[PET-MAD-S 1.6 (machine-learned potential)] TiN (space group Fm-3m), on the lattice of ZrN: GH = 78.14 GPa, modulus of elasticity (Hill average) = 181.5 GPa, single-crystal elastic constant C11 = 144.3 GPa, single-crystal elastic constant C12 = 61.92 GPa, single-crystal elastic constant C44 = 119.8 GPa, isotropic Poisson ratio (VRH) = 0.162 [experiment: unstrained TiN (cubic, Fm-3m): shear modulus 192 GPa, Young's modulus 370 GPa, Poisson's ratio 0.19]
[MACE-MPA-0 (machine-learned potential)] ordered Sn0.375Ge0.625 (space group No. 156), +2.25% uniaxial strain parallel to [11-20]: total energy per atom referenced to zero strain = 2.416 meV/atom, uniaxial stress (+ tensile, − compressive) = 1.217 GPa
[GFN1-xTB (tight binding)] WNbS2Se2 (space group No. 187): lowest optical phonon frequency at Γ (imaginary shown as negative) = 14.79 cm⁻¹
[PET-OMat-S (machine-learned potential)] CrNaTeS4 (space group No. 10): GH = 18.60 GPa, modulus of elasticity (Hill average) = 47.04 GPa, isotropic Poisson ratio (VRH) = 0.265, speed of sound (longitudinal, polycrystalline) = 4.207 km s⁻¹, S-wave velocity of the polycrystalline material = 2.381 km s⁻¹, Debye temperature from elastic constants = 273.6 K
[DFT (PBE)] ordered Sc0.4In0.4Ga0.2N (space group No. 8): calculated electronic band gap = 1.65 eV
[DFT (PBEsol)] ReMoS4, two-dimensional structure, ε_biax = +3% in plane: mean density of states in a window of roughly ±0.2 eV centred on EF = 0.690 states/eV per atom, total energy per atom referenced to zero strain = 19.18 meV/atom, average in-plane stress (tensile positive) = 3.260 N/m
[MACE-MPA-0 (machine-learned potential)] ordered Ga0.5Al0.5P0.5Sb0.5 (space group No. 160), +1% isotropic strain within the (0001) plane: total energy per atom referenced to zero strain = 1.974 meV/atom, mean in-plane stress σ∥ (positive = tensile) = 1.264 GPa
[PW91] Zn2SeTe (space group P3m1), at 6 GPa: V/N = 24.1 Å^3/atom
[PET-OMAD-S (machine-learned potential)] ordered In0.5Sc0.25Al0.25N (space group No. 6): V/N = 13.8 Å^3/atom
[DFT (r2SCAN)] V4NbSi3 (space group No. 140), +1.2% isotropic strain within the (001) plane (remark: doubtful): total energy per atom referenced to zero strain = 5.458 meV/atom
[DFT (r2SCAN)] Rb2KCs3Cl3Br3 (space group No. 35), +2.4% isotropic strain within the (010) plane: electron effective mass = 0.36 mₑ
[DFT (r2SCAN)] NiCo2Ru3 (space group No. 123) (remark: doubtful: it includes the strain energy of another functional's geometry): E_form = 0.26 eV/atom